[r2SCAN] Cu substituting for Co at the coincidence interface of B20 CoSi(001) with Ta-terminated WC-type TaN(0001), one solute atom per 1.54 nm², matched at 8:21 surface cells, rotated by 0°, TaN strained by -0.5% and -1.5% (remark: not checked against measurements; an idealized interface, with no sites tried inside the TaN; r2SCAN probably overstates its magnetism; the host has moments that may be an artifact; the interface was relaxed in a higher electronic state; the conductor would break within itself first): free-surface segregation energy from a substitutional site in bulk CoSi (negative if bound) (solute on the TaN fracture surface) = 0.14 eV
[LDA] perovskite BaZrO3 with 2 Nb for Zr and 1 Ba vacancy in 8 formula units, lowest arrangement found, stress-free, space group R-3m, pseudocubic axes a ≤ b ≤ c (remark: the same calculation in r2SCAN+rVV10 missed its lab check): soft-mode frequency along a = 75 cm-1, soft-mode frequency along b = 75 cm-1, soft-mode frequency along c = 75 cm-1, soft-mode share of the ionic permittivity along a = 0.13, soft-mode share of the ionic permittivity along b = 0.13, soft-mode share of the ionic permittivity along c = 0.13
[ωB97M-V//ωB97X-D3(BJ)] gas-phase oxidative addition of HF to RhH(CO)₃ to form RhH₂F(CO)₃ (remark: this method missed its lab check on activation energies): activation enthalpy at 298 K (from separated reactants, singlet path) = 132.8 kJ/mol
[RPBE] H at the Σ9 symmetric tilt boundary with GB plane (221) and tilt axis [11̄0] in bcc W, A = 0.90 nm² per solute (remark: only its sign in r2SCAN was checked against measurements): Rice-Wang change in the work of separation per solute atom (negative if embrittling) (solute left where the cleavage finds it) = -0.68 eV
[RPBE//r²SCAN+rVV10] clean GaN(101̄0) surface after uptake of 8.1 Cl atoms/nm², reaction 1/2 Cl2(g) → Cl(surface), 0.99 nm² surface cell (remark: not checked against measurements; a rebuilt layer, which a real surface needn't reach): mean reaction energy (from zero up to this coverage) = -1.20 eV, mean reaction energy (from 6.1 per nm² up to this coverage) = -1.24 eV
[binary-encounter-Bethe (BEB) theory on G0W0 levels//ωB97X-D3(BJ)] gaseous Si(nPr)(OMe)2, name: dimethoxo(propyl)silicon (remark: not checked against measurements): electron-impact ionization rate coefficient (Maxwellian electrons, kT = 2 eV) = 6e-16 m³/s, electron-impact ionization rate coefficient (Maxwellian electrons, kT = 3 eV) = 4.4e-15 m³/s, electron-impact ionization rate coefficient (Maxwellian electrons, kT = 5 eV) = 2.8e-14 m³/s, electron-impact ionization rate coefficient (Maxwellian electrons, kT = 10 eV) = 1.5e-13 m³/s
[PBEsol on r²SCAN geometries] (010)-oriented monoclinic HfO₂ between two (001)-oriented TiN electrodes with O added at an areal density of 7.5 nm⁻², interstitial F (0.6 Å outside the electrode's outer plane; nearest its centre are F at 0.0 Å, Ti at 2.0 Å and Ti at 2.1 Å) in a stack (remark: atoms' shifts narrowly missed their lab check; one small model of the interface; includes a wider rearrangement of the stack; atoms move off their sites): initial-state O 1s binding-energy shift caused by the defect (one atom 3.2 Å from the defect's centre) = 0.14 eV, initial-state N 1s binding-energy shift caused by the defect (one atom 3.2 Å from the defect's centre) = -0.10 eV, initial-state O 1s binding-energy shift caused by the defect (one atom 3.3 Å from the defect's centre) = 0.25 eV, initial-state N 1s binding-energy shift caused by the defect (one atom 3.4 Å from the defect's centre) = 0.13 eV
[DD-PBE0 on HSE06 geometries] cubic carbon in Fd3̄m, complex formed by boron on a lattice site and silicon on a lattice site, charge 0, spin 1/2, about C3v symmetry, nucleus: Si with 3 C at 1.73 Å and 1 B at 1.83 Å, part of the defect, 1.83 Å from the atom with the most spin: net spin on the atom (in its Voronoi cell) = 0.184 electrons
[r2SCAN] 4H-silicon carbide, substitutional chlorine impurity at the carbon site, 4H polytype, charge +1, Cs symmetry, atom: the defect's Cl, with 4 Si as neighbours (remark: the ground state's spin is unsure): single-atom (Einstein) wavenumber (stiffest axis, with all other atoms held) = 297 cm-1, single-atom (Einstein) wavenumber (middle axis, with all other atoms held) = 292 cm-1, single-atom (Einstein) wavenumber (softest axis, with all other atoms held) = 264 cm-1, single-atom (Einstein) wavenumber (stiffest axis, with all other atoms held, 96-site cell, one k-point) = 294 cm-1
[r2SCAN] diffusion of Ta within the plane of the Σ3 (111)/[11̄0] symmetric tilt GB of FCC Rh (remark: this method missed its lab check): energy of the substitutional Ta above the most stable state of Ta there = 0.00 eV, energy of the pair of substitutional Ta and a vacancy on Rh sites above the most stable state of Ta there = 1.41 eV
[r²SCAN+rVV10] α-cristobalite SiO2(101) with 4.9 single silanols per nm², band of the torsion of OH bonded to Si (mixed with the skeletal bend at B bonded to three O; one mode per cell) at the reacting site after the step B-O-H* + Hf(NMe2)4 → B-O-Hf(NMe2)3* + HNMe2 (earlier: BCl3 binds at O-H and loses Cl as HCl, then H2O replaces the grafted group's Cl with OH, releasing HCl (twice)), 1.6 nm² cell (remark: the product may have lower forms; less sure, as it couples to atoms that were held): share of the named motion in the band = 49 %
[r²SCAN on HSE06 geometries] wurtzite aluminum nitride in P6₃mc, complex formed by a substitutional boron impurity at the aluminum site and a substitutional zirconium impurity at the aluminum site, charge 0, spin 1/2, about C1 symmetry, nucleus: Al with 4 N at 1.85 to 1.90 Å, 3.25 Å from the atom with the most spin (remark: the isotropic part lacks core polarization): isotropic ²⁷Al hyperfine coupling a = 35.6 MHz, axial ²⁷Al hyperfine coupling b (A∥ = a + 2b) = 1.90 MHz